Calculated properties

tetragonal Ni12Sn3Bi (P4/mmm, No. 123) by r2SCAN → cell length a 3.713 Å, cell parameter along the c axis 14.84 Å
trigonal Cd6SSe5 (P31m, No. 157), neutral O in an interstitial position (O(i)), 36-atom supercell by HSE06 → max. displacement of host atoms 0.612 Å